Crystal & Symmetry & Case & Method & Result \\
\hline
V6C3N2 & C2/m, monoclinic & - & r2SCAN meta-GGA & volume 9.5 Å³ per atom \\
Sr5OSe4 & I4/mmm, tetragonal & at 1 GPa & HSE06 hybrid DFT & lattice constant a 4.320 Å; lattice constant c 29.88 Å; density 4.587 g/cm³; mean distance to the nearest neighbour 2.859 Å; mean distance from the O site to its 6 nearest neighbours 2.892 Å \\
PdPtNi2 & P4/mmm & - & r2SCAN meta-GGA & density of states within about 0.2 eV of the Fermi level 1.163 states/eV per atom; mean Fermi velocity 3.255 10⁵ m/s; spin polarisation near the Fermi level -69.29 %; largest spin moment on one atom 0.956 μB \\
InGa4PAs4 & R3m, rhombohedral & -0.75% biaxial strain in the (0001) plane & HSE06 hybrid DFT & calculated band gap 0.94 eV \\
AuNiIn & F-43m, cubic & - & PET-OMat-S (machine-learned potential) & volume 19.8 Å³ per atom \\
laitakarite (Bi4Se2S) & - & - & HSE06+D3(BJ) & calculated band gap 0.00 eV \\
AgGaSSe & R3m, rhombohedral & - & r²SCAN+D3(BJ) & energy of formation -0.07 eV per atom \\
BaMg5P4 & P-3m1, trigonal & +2.25% uniaxial strain along [1-100] & DD-r²SCANH & calculated band gap 1.76 eV \\